transition-state theory with Eckart tunneling on ωB97M-V//ωB97X-D3(BJ) run on gas-phase reaction MoOCl4 + cyclo[OSiH2OSiH2] → MoO(OSiH2OSiH2Cl)Cl3, second reactant: a molecular model of a siloxane ring of two Si; surface modeled: silica (remark: not checked against measurements; overstated, as the saddle lies below the reactants) finished: decadic logarithm of the reaction rate constant in cm³ per molecule per second at 100 °C in the high-pressure limit = -11.2, decadic logarithm of the reaction rate constant in cm³ per molecule per second at 200 °C in the high-pressure limit = -11.9, decadic logarithm of the reaction rate constant in cm³ per molecule per second at 300 °C in the high-pressure limit = -12.3, decadic logarithm of the reaction rate constant in cm³ per molecule per second at 400 °C in the high-pressure limit = -12.6
HSE06 run on wurtzite ZnO with Mg on 66.7% of the cation sites, stress-free, one quasi-random Mg32Zn16O48 cell, single domain (remark: not checked against measurements) finished: elastic stiffness coefficient c11 (Voigt notation) = 207 GPa, elastic stiffness coefficient c12 (Voigt notation) = 108 GPa, elastic stiffness coefficient c13 (Voigt notation) = 97 GPa, elastic stiffness coefficient c33 (Voigt notation) = 171 GPa, elastic stiffness coefficient c44 (Voigt notation) = 54 GPa
r2SCAN+rVV10 on rev-vdW-DF2 geometries run on pristine Mo(110), ordered monolayer of the phosphonic acid C10H6F17O3P (R-PO(OH)2 → RPO3H* + ½ H2, R = 1H,1H,2H,2H-perfluorodecyl), 3.58 molecules/nm², 1 per cell (remark: not checked against measurements) finished: average reaction energy per adsorbate (uncoated surface and gas as reference, negative = favourable) = -3.72 eV, work function Φ of the uncoated substrate = 4.76 eV
PBEsol run on tetragonal Hf0.5Zr0.5O2:Ga,V (P42/nmc, 9.38% Ga and 9.38% V relative to all cations), fully relaxed, single Hf13Zr13Ga3V3O64 SQS (remark: the same calculation in r2SCAN+rVV10 missed its lab check; the tetragonal cell is distorted, and is tetragonal only on average) finished: direction-averaged clamped-strain static permittivity = 31.1, lowest principal clamped static permittivity ε^S = 19.4, intermediate principal static κ at fixed strain = 31.7, largest principal static relative permittivity ε^S = 42.2
HSE06 on r2SCAN geometries run on amorphous oxide of In and Zn in the atomic ratio 1:1, Zn atom (bonded to 4 O at 1.94 to 2.05 Å), quenched, defect-free, sample ID 2 (remark: such values missed their lab check; a learned potential made the glass; the sign means little, as η is near 1) finished: QCC C_Q for Zn-67 = -16.5 MHz
ωB97M-V//ωB97X-D3(BJ) run on gaseous AsMe2(SMe), name: (methanethiolato)dimethylarsine (remark: the ion is at best metastable) finished: As-centred 4p character of the orbital holding the additional electron in the structurally relaxed anion = 59 %, S-centred 3p character of the orbital holding the additional electron in the structurally relaxed anion = 30 %, H-centred 1s character of the orbital holding the additional electron in the structurally relaxed anion = 5 %, √⟨r²⟩ of the excess-electron orbital at the anion's equilibrium structure = 2.4 Å
r²SCAN run on Rh (Fm-3m), freestanding 0.19 nm thick membrane with (100) surface orientation, made, 1 atom thick, at 300 K, current in the [011] direction (remark: not checked against measurements; magnetic here, unlike the bulk, perhaps spuriously) finished: ballistic conductance normalised to width = 6.46 G₀/nm, conductance per unit cross-section in the ballistic limit = 2.63 ×10¹⁵ S/m², per-area ballistic conductance ratio (G/A)/(G/A)_bulk = 1.14, conductivity normalised by its bulk value at the same constant τ = 1.22, majority-spin fraction of the ballistic conductance = 29 %
r²SCAN run on Au-Al compound AuAl2 (Fm-3m), nitrogen trapped by the aluminum vacancy, 4-fold Al-coordinated N, one Au atom transferred from the Au to the Al sublattice finished: N Bader charge = -2.38 e, QTAIM atomic basin volume of N = 18.1 Å³